## alpha-trisilicon tetranitride in P31c, trigonal, shear strain of +3% between the [1-100] and [0001] directions
GFN1-xTB (tight binding) results
electron effective mass: 0.86 mₑ
measured: Si3N4 (amorphous): electron mass 0.5 m_e (film, approximate value)

## WMo3S3Se5 in P3m1, trigonal, shear strain of +1.5% between the [0001] and [1-100] directions
r2SCAN results
electron effective mass: 0.60 mₑ

## palmierite-type Sr3P2O8
PBEsol results
electron effective mass: 0.44 mₑ

## GeSi15 in P3m1, trigonal, shear strain of +1.2% between the [0001] and [11-20] directions
GFN1-xTB (tight binding) results
remark: doubtful: the gap is so narrow that the bands may be inverted
electron effective mass: 0.32 mₑ

## HfSnSSe3 in P3m1, trigonal
LDA results
remark: doubtful: the gap is so narrow that the bands may be inverted
electron effective mass: 0.38 mₑ

## KH2PO3S in Cm, monoclinic, +3% (100) biaxial strain
PBE results
electron effective mass: 0.46 mₑ

## Hf2ZrTiO8 in Pmm2, orthorhombic, 1.5 GPa
SCAN results
remark: doubtful
electron effective mass: 3.35 mₑ

## Sc7InN8 in C2/m, monoclinic, +1% (010) biaxial strain
r2SCAN+D3(BJ)-ATM results
remark: doubtful
electron effective mass: 0.31 mₑ

## In2O3 (diindium trioxide) in P3_121, trigonal
RPBE results
electron effective mass: 0.13 mₑ
measured: In2O3 (Ia-3): electron mass 0.3 m_e (crystalline)

## GeSiO4 in Cmmm, orthorhombic
PBE+D3 results
electron effective mass: 0.31 mₑ

## Cu2Cd3Sn3O8 in C2
LDA results
electron effective mass: 0.51 mₑ

## Ge3SiO8 in P2/m, monoclinic
revTPSS results
electron effective mass: 0.26 mₑ